bare Cu(100), ordered monolayer of the carboxylic acid C7H6O2 (R-COOH → RCOO* + ½ H2, R = phenyl), 4.51 molecules per nm², 2 per cell; rev-vdW-DF2; average number of bonds to the surface 3 per molecule; mean bond length between adsorbate O and surface Cu 2.08 Å